Computed values

According to rev-vdW-DF2, the band of the antisymmetric C-H stretch of CH3 bonded to N (the lower in wavenumber of 2 such; 3 modes per cell) at the reacting site after the step Zn-O-H* + Hf(NMe2)4 → Zn-O-Hf(NMe2)3* + HNMe2 (earlier: ZnMe2 binds at O-H and loses Me as CH4, then H2O replaces the grafted group's Me with OH, releasing CH4) on α-cristobalite SiO2(101) with a single-silanol density of 4.9 nm⁻² (1.6 nm² cell) (remark: the product may have lower forms) has a mean bond length ⟨r⟩ of the stretching bonds of 1.110 Å.